We ran RPBE//r2SCAN+rVV10 on the reaction O-H* + O-Ni(C5H5)* → (O)2Ni* + CpH (later ligand exchange; following O-H* + NiCp2 → O-Ni(C5H5)* + CpH; the grafted Ni is bonded to one O and one OH of the surface) on OH-covered a-SiO2 with 4.1 OH nm⁻² (1.45 nm² cell) (remark: r2SCAN+rVV10 missed its lab check on barriers; a higher saddle may lie on the way; a lower path may exist; one patch of a glass that a learned potential made) and found that its barrier height is 1.36 eV, its reverse activation energy from the adsorbed products is 0.52 eV and its energetic span of the reaction path, desorption included (largest rise from any state to a later one) is 1.36 eV.